clinopyroxene CaMgGe2O6
functional: r²SCAN
elastic constant (C11): 172 GPa
elastic constant (C12): 63.2 GPa
elastic constant (C13): 64.8 GPa
elastic constant (C22): 155 GPa
elastic constant (C23): 81.4 GPa
elastic constant (C33): 231 GPa

Ba2Zn2Sb3 [C2/m]
functional: r2SCAN+rVV10
elastic constant (C11): 77.6 GPa
elastic constant (C12): 21.3 GPa
elastic constant (C13): 23.2 GPa
elastic constant (C22): 77.6 GPa
elastic constant (C23): 31.4 GPa
elastic constant (C33): 69.1 GPa

Ti4Co7Ge6 [Im-3m, no. 229]
functional: r²SCAN
elastic constant (C11): 307 GPa
elastic constant (C12): 107 GPa
elastic constant (C44): 112 GPa

PdCu3Al2 [Fddd, no. 70]
functional: r²SCAN
elastic constant (C11): 281 GPa
elastic constant (C12): 124 GPa
elastic constant (C13): 63.3 GPa
elastic constant (C22): 217 GPa
elastic constant (C23): 126 GPa
elastic constant (C33): 283 GPa

Co6ZnGa5 [Cmmm, no. 65]
functional: r²SCAN
elastic constant (C11): 320 GPa
elastic constant (C12): 71.7 GPa
elastic constant (C13): 124 GPa
elastic constant (C22): 319 GPa
elastic constant (C23): 123 GPa
elastic constant (C33): 220 GPa

Cu2NiO3 [Pmmn]
functional: r2SCAN+U
elastic constant (C11): 375 GPa
elastic constant (C12): 98.0 GPa
elastic constant (C13): 93.5 GPa
elastic constant (C22): 177 GPa
elastic constant (C23): 71.9 GPa
elastic constant (C33): 155 GPa

YCuSnSe3 [P21/m, no. 11]
functional: r²SCAN
elastic constant (C46): 2.9 GPa

NbWSi4 [C2/m]
functional: r²SCAN
elastic constant (C46): 0.1 GPa

polydymite (trinickel tetrasulfide)
functional: r²SCAN
elastic constant (C11): 168 GPa
elastic constant (C12): 68.0 GPa
elastic constant (C44): 52.2 GPa

LaY3As4 [Cmmm, no. 65]
functional: r2SCAN+rVV10
elastic constant (C11): 148 GPa
elastic constant (C12): 26.2 GPa
elastic constant (C13): 66.0 GPa
elastic constant (C22): 189 GPa
elastic constant (C23): 26.0 GPa
elastic constant (C33): 147 GPa

ZnCoP2O7 [P21/c, no. 14]
functional: r2SCAN+U
elastic constant (C11): 246 GPa
elastic constant (C12): 109 GPa
elastic constant (C13): 82.7 GPa
elastic constant (C22): 209 GPa
elastic constant (C23): 85.6 GPa
elastic constant (C33): 180 GPa

CoPdSb4 [P2/m, no. 10]
functional: r²SCAN
elastic constant (C11): 138 GPa
elastic constant (C12): 101 GPa
elastic constant (C13): 61.9 GPa
elastic constant (C22): 130 GPa
elastic constant (C23): 45.5 GPa
elastic constant (C33): 224 GPa